| formula | space group | case | functional | remark | highest zone-center phonon [cm-1] |
|---|---|---|---|---|---|
| tetragonal Zn2InZr | P4/mmm | - | PET-OMAD-S (machine-learned potential) | without LO-TO splitting | 219 |
| Sr2BN2I | R-3m | - | BEEF-vdW | without LO-TO splitting | 1694 |
| trigonal Ga2Ir2YMg | P-3m1 | +2% biaxial strain in the (0001) plane, other dimensions held | MACE-MPA-0 (machine-learned potential) | without LO-TO splitting | 252 |
| monoclinic NbF2Cl2 | P2/c | at 4.5 GPa | r²SCAN+D3(BJ) | without LO-TO splitting | 539 |